Simulation summary

crystal & symmetry & theory & result \\
\hline
Y2GaAlGe & Pmmn & r²SCAN & worst-axis resistivity scaling figure of merit ρ$_{0}$ × λ 34.5 ×10⁻¹⁶ Ω m² \\
tetragonal Pd$_{2}$PtAgAu$_{4}$ & P4/mmm & r²SCAN & worst-axis resistivity scaling figure of merit ρ$_{0}$ × λ 12.3 ×10⁻¹⁶ Ω m² \\
orthorhombic RbCu$_{2}$CrS$_{4}$ & Ama2 & r²SCAN & worst-axis resistivity scaling figure of merit ρ$_{0}$ × λ 450 ×10⁻¹⁶ Ω m²; degree of transport spin polarisation 100 % \\
monoclinic Zr$_{4}$Rh$_{3}$Pt & Pm & r²SCAN & worst-axis resistivity scaling figure of merit ρ$_{0}$ × λ 19.2 ×10⁻¹⁶ Ω m² \\
rhombohedral ScZr$_{4}$S$_{8}$ & R$\bar{3}$m & r²SCAN & worst-axis resistivity scaling figure of merit ρ$_{0}$ × λ 45.8 ×10⁻¹⁶ Ω m² \\
hexagonal La$_{7}$Pd$_{3}$ & P6$_{3}$mc & r²SCAN & worst-axis resistivity scaling figure of merit ρ$_{0}$ × λ 40.3 ×10⁻¹⁶ Ω m² \\
Sr2Ni16Ga & R3m & r²SCAN & worst-axis resistivity scaling figure of merit ρ$_{0}$ × λ 21.9 ×10⁻¹⁶ Ω m²; degree of transport spin polarisation 67 % \\
monoclinic Ta$_{6}$Nb$_{3}$Ru & P2$_{1}$/m & r²SCAN & worst-axis resistivity scaling figure of merit ρ$_{0}$ × λ 11.2 ×10⁻¹⁶ Ω m² \\